PBEsol+D3(BJ) run on Ga2AlP3 (I-4m2), (100) surface, 7.7 Å film finished: electron affinity (EA) = 4.33 eV